Computed values

reaction IrI3(g) + e⁻ → IrI2⁺(g) + I⁻(g) + e⁻ by CCSD(T)//ωB97X-D3(BJ) (remark: not checked against measurements; a ground state's spin is unsure) -> 0 K thermochemical threshold energy 7.42 eV
the gas-phase dissociation TiCl4(OMe2) → TiCl3(OMe2) + Cl by r2SCAN-D4//ωB97X-D3(BJ) (remark: not checked against measurements) -> BDE at 0 K 3.50 eV
LaF3(0001), reaction LaBr2* + F* → La vacancy + LaFBr2(g) at a top La atom (originally bonded to 9 F), 1.33 nm² cell by rev-vdW-DF2//r2SCAN+rVV10 (remark: not checked against measurements) -> E_des(etch product) 5.69 eV
ZnInGaO4 [R3m], Ga-site Ca, ordered approximant, 1e20 defects/cc, each with charge -1, excl. free-carrier scattering, directional avg. by HSE06 (partly with r2SCAN force constants) + T-matrix and Boltzmann transport (remark: the same calculation in r2SCAN missed its lab check on dopants that give free carriers; the defect's scattering is probably a little low; the real, disordered material conducts heat much less well) -> lattice thermal conductivity κL at 200 K 38.0 W/(m K), lattice thermal conductivity κL at 400 K 16.4 W/(m K), lattice thermal conductivity κL at 600 K 10.5 W/(m K)
lanthanum and tantalum co-doped ZrO2, monoclinic P21/c polymorph, 12.5% and 12.5% of cation sites respectively, zero stress, one Zr24La4Ta4O64 special quasirandom structure (SQS) by r2SCAN+rVV10 -> monoclinic cell angle 98.2 deg, volume per cation 35.78 Å³
O GB diffusion in fcc Cu (along the Σ3(111)[1-10] STGB) by r²SCAN (remark: this method missed its lab check) -> substitutional O energy relative to the most stable O site there 0.36 eV, relative energy of interstitial O, referenced to the most stable O state there 0.00 eV
CrB-type ScSi, axis convention c < a < b by r2SCAN + Boltzmann transport with electron-phonon scattering (remark: this method missed its lab check on Hall coefficients for a constant mean free path; so anisotropic that a polycrystal's value can lie far from the mean) -> ordinary low-field Hall coefficient RH for B ∥ a at 295 K (negative for electrons) 0.534 ×10⁻¹⁰ m³/C, ordinary RH (B ∥ b, B → 0, 295 K) 2.49 ×10⁻¹⁰ m³/C, low-field ordinary RH (295 K, H ∥ c) 9.28 ×10⁻¹⁰ m³/C, low-field ordinary Hall constant at 295 K, averaged over field directions (positive if hole-like) 4.10 ×10⁻¹⁰ m³/C, μ_Hall (295 K, e-ph scattering only, from direction-averaged quantities) 23 cm2/V·s
the reaction SiH2OCH(CH2N(CH3)2)(CH3)* → dmap* + SiH2* on Ni(111), dmap: 1-dimethylamino-2-propoxide by harmonic transition-state theory on r2SCAN+rVV10//rev-vdW-DF2 (remark: the same calculation in rev-vdW-DF2 missed its lab check on barriers) -> log10 of the forward rate coefficient in s⁻¹ at 200 °C 4.6, log10 of the forward rate coefficient in s⁻¹ at 300 °C 6.1, log10 of the forward rate coefficient in s⁻¹ at 400 °C 7.1, common logarithm of the rate constant of the back reaction in s⁻¹ per site, at 300 °C and unit coverages 5.3
reaction Mo(C6H6)* → Mo(cyclo[CCHCHCHCHCH])* + H* on Si-terminated Mo3Si(110) by optB88-vdW//rev-vdW-DF2 (remark: this method puts whole depositions too far uphill) -> reaction energy with each species adsorbed separately 0.63 eV
C2H4 adsorbed on N-terminated ε-TaN(10-11) by r2SCAN+rVV10//rev-vdW-DF2 (remark: the same calculation in rev-vdW-DF2 missed its lab check on binding energies) -> ΔG_ads (harmonic approximation, 200 °C, 10 Pa) -1.15 eV, ΔG_ads (harmonic approximation, 300 °C, 10 Pa) -0.90 eV, ΔG_ads (harmonic approximation, 400 °C, 10 Pa) -0.66 eV
MFM capacitor at 0 V (ferroelectric: tetragonal P4mm BaTiO3 (001), both electrodes: Pt (001)), abrupt interfaces, fcc Pt metal strained to match a single-domain, BaO-terminated film of 17 cation planes, biaxial film strain -1% by LDA on r2SCAN+rVV10 geometries (remark: the same calculation in HSE06 missed its lab check) -> φBn at the interface where P points from the electrode into the film 0.32 eV, electron Schottky barrier height with polarization pointing toward the interface 0.69 eV, Φp (P pointing away from the interface) 1.49 eV, hole barrier height for polarization directed toward the interface 1.11 eV
dissociative attachment process e + IrHF3 → F + IrHF2⁻ in the gas phase by r2SCAN-D4//ωB97X-D3(BJ) (remark: not checked against measurements) -> 0 K thermochemical threshold energy 0.83 eV
H-covered In0.5Ga0.5P(001)-2×2, band of the wag of PH2 bonded to P (one mode per cell) at the reacting site after the step PH3(g) + H* → PH2* + H2(g) (at a surface P atom; with one H on each dimer), lateral cell size 1.3 nm² by GGA-PBEsol (remark: the product may have lower forms) -> harmonic frequency 676 1/cm
amorphous indium zinc oxide with an atomic In:Zn ratio of 1:3, In atom (bonded to 5 O; 3.60 Å from the defect) at an O vacancy (charge 0; the missing O was bonded to 3 In and 1 Zn; nearest metals In at 2.0 Å, In at 2.0 Å, In at 2.7 Å, Zn at 2.7 Å and Zn at 2.9 Å) by r²SCAN (remark: such values missed their lab check, which had only other elements; a learned potential made the glass; it may ionize in a larger cell) -> ¹¹⁵In NQCC (C_Q) 247 MHz, quadrupole asymmetry parameter η 0.35
clean NiAl(110), C atom (bonded to O and W; one of 4 alike) of intact adsorbed W(CO)6, 1.08 nm⁻² coverage by RPBE ΔSCF on r2SCAN+rVV10 geometries (remark: its lab check passed, but had no case like this; at best metastable, as a reacted form is lower) -> C 1s XPS peak position on a Fermi-referenced binding-energy scale calibrated with one measured line 286.01 eV
gaseous SiMe(NH2), name: amido(methyl)silicon by ωB97M-V//ωB97X-D3(BJ) -> cation relaxation energy (E_relaxed − E_neutral geometry) -0.42 eV
product adduct of RuO3 and Si(O)(NH2)3 resulting from the gas-phase reaction between RuO4 and Si(NH2)3, doublet; second reactant: a molecular model of a K centre, which is a threefold Si with an unpaired electron; surface modeled: silicon nitride by PW6B95-D3(BJ)//ωB97X-D3(BJ) (remark: not checked against measurements) -> relative enthalpy ΔH at 298 K (isolated reactants taken as zero) -393.1 kJ/mol
the gas-phase reaction NbF2 → NbF + F by r2SCAN-D4//PBE0-D3(BJ) (remark: not checked against measurements) -> bond dissociation enthalpy, ΔH_298 639.7 kJ/mol
Al on Pt's site in a stack of monoclinic HfO2(010) between Pt(111) electrodes, interface 1, electrode-side interfacial plane, coordination 1 O + 9 Pt, 9.4×10^13 cm^-2 by r²SCAN (remark: one site in one model; not checked against measurements) -> formation energy at the electrode's Fermi level (against fcc Al and fcc Pt) -3.25 eV
fluorine-passivated Si0.5Ge0.5(100)-2×1 surface with a single F bonded to every dimer atom, etch step (*Si)SiF3 → *SiF + SiF2(g) (SiF2 leaving; once the site has reacted with 2 F2), at the Si that starts bonded to F at 1.56, F at 1.58, F at 1.59 and Si at 2.34 Å, whose 1.59 Å bond breaks, whose 2.34 Å bond breaks, 1.22 nm² cell by HSE06-D3(BJ)//r2SCAN+rVV10 (remark: its k-points omit Γ, so the gap may be too wide; one random arrangement of the alloy) -> calculated band gap of the thin slab before the reaction step, including surface states 2.07 eV, E_HOMO (slab, before reaction, vs. vacuum) -7.51 eV, lowest unoccupied level of the slab relative to the vacuum level before reaction -5.44 eV
gaseous tris(methylcyclopentadienyl)yttrium (Y(MeCp)3), C atom (bonded to 3 C and Y; one of 3 alike), one molecule in free space by r2SCAN ΔSCF on r2SCAN+rVV10 geometries (remark: its lab check passed, but lacked some of these elements) -> C 1s BE (vs. E_vac, one-point calibration to experiment) 289.73 eV, C 1s binding energy shift relative to C bonded to 4 H in gas-phase CH4 -1.11 eV, initial-state component of the C 1s binding energy shift with respect to C coordinated by 4 H atoms in gaseous CH4 0.70 eV, C 1s BE shift due to final-state effects, referenced to C with 4 bonded H neighbors in CH4 vapor -1.81 eV
isolated Ne⁰–Ir⁰ atom pair, energetically lowest electronic state obtained by scalar-relativistic r2SCAN -> HOMO level at 0.6 Å separation -4.83 eV, HOMO level at 0.7 Å separation -4.64 eV, HOMO level at 0.8 Å separation -4.23 eV, HOMO level at 0.9 Å separation -3.46 eV, HOMO level at 1 Å separation -2.93 eV, HOMO level at 1.1 Å separation -3.04 eV
monoclinic (P21/c) Hf0.5Zr0.5O2 with La on 3.12% of the cation sites and Ta on 3.12% of the cation sites, stress-free, one quasi-random Hf15Zr15LaTaO64 cell by r2SCAN+rVV10 -> mean BEC of La 4.30 e, mean BEC of Hf 5.20 e, mean BEC of Zr 5.26 e, mean BEC of Ta 6.27 e, mean BEC of O -2.62 e
isolated Ti⁰–Sr⁰ atom pair, state: lowest found, energy reference: free atoms by scalar-relativistic Hartree-Fock (remark: not checked against measurements) -> interaction energy at a separation of 0.25 Å 8871.1 eV, interaction energy at a separation of 0.3 Å 5844.8 eV, interaction energy at a separation of 0.35 Å 4051.0 eV, interaction energy at a separation of 0.4 Å 2776.3 eV, interaction energy at a separation of 0.45 Å 1969.2 eV, interaction energy at a separation of 0.5 Å 1446.5 eV